Calculated properties

With DFT (r2SCAN), we obtain for P substituting for Ge in Si3Ge (Imm2) (1 in 8) a theoretical highest occupied to lowest unoccupied eigenvalue gap of 0.000 eV. With PBEsol+D3(BJ), we obtain for the As_Te defect in Te-I (+1.2% (0001) epitaxial strain, dopant fraction 1/27) a theoretical highest occupied to lowest unoccupied eigenvalue gap of 0.000 eV. Calculations on the Mg_Al defect (site 1 of 2) in Ga2AlSb3 (P3m1) (site fraction 1/6) with PBE+D3 yield a theoretical highest occupied to lowest unoccupied eigenvalue gap of 0.000 eV. With GFN1-xTB (tight binding), we obtain for the Al_Ge defect (site 1 of 12) in Ge6Si (P1) (site fraction 1/24) a theoretical highest occupied to lowest unoccupied eigenvalue gap of 0.000 eV. With DFT (PBEsol), we obtain for Se substituting for Sb (site 2 of 7) in In7GaAsSb7 (P1) (1 in 14) a theoretical highest occupied to lowest unoccupied eigenvalue gap of 0.000 eV. Calculations on the Pb_Al defect (4-fold site) in CsAl3 (F222) (site fraction 1/18) with SCAN yield a theoretical highest occupied to lowest unoccupied eigenvalue gap of 0.000 eV. Calculations on Hf2SSe3 (P3m1) with DFT (LDA) yield a theoretical highest occupied to lowest unoccupied eigenvalue gap of 0.190 eV. With DFT (LDA), we obtain for the V_Te^{0} defect (site 4 of 4) in Mo2SSeTe2 (P3m1) (cell size N_atoms = 36) a theoretical highest occupied to lowest unoccupied eigenvalue gap of 0.000 eV.